Calculated properties

HSE predicts that SrTmIO6 [P-31c] (remark: 4f levels left out) has a calculated minimum direct energy gap of 4.69 eV, a calculated fundamental gap including spin–orbit effects of 4.55 eV and a calculated minimum direct band gap with spin-orbit coupling of 4.67 eV.

HSE gives NaMnO4 [P21/c] a calculated minimum direct energy gap of 3.18 eV and a calculated fundamental gap including spin–orbit effects of 3.18 eV.

HSE predicts that Sr6Te5Se [C2/m] has a calculated minimum direct energy gap of 3.07 eV, a calculated fundamental gap including spin–orbit effects of 2.21 eV and a calculated minimum direct band gap with spin-orbit coupling of 2.87 eV.

HSE gives PaCa2K3Te6 [C2/m] a calculated minimum direct energy gap of 2.41 eV, a calculated fundamental gap including spin–orbit effects of 2.00 eV and a calculated minimum direct band gap with spin-orbit coupling of 2.09 eV.

HSE predicts that RbKMg2P2 [P4mm] has a calculated minimum direct energy gap of 2.50 eV and a calculated fundamental gap including spin–orbit effects of 2.41 eV.

r2SCAN+rVV10 gives PaLa2Rb2S6 [C2/m] a calculated minimum direct energy gap of 0.80 eV and a calculated fundamental gap including spin–orbit effects of 0.64 eV.

HSE predicts that V2GdCs3O8 [P-3m1] has a calculated minimum direct energy gap of 5.02 eV.

HSE predicts that PuPaS4 [P4/mmm] has a calculated minimum direct energy gap of 1.15 eV.